[r2SCAN+rVV10] free-standing α-Al2O3(0001) slab (corundum, R-3c) with 7 cation layers, indexed on a 4.8 × 4.8 × 13.0 Å cell, 2×2 cell, bare, doped with 2 N for O and 1 O vacancy per 78 Å² cell, dopants in the outermost cation layer (remark: not checked against measurements): mean change on doping in the bond vectors of cation layer 7, counted from the face near the dopants = 0.00 Å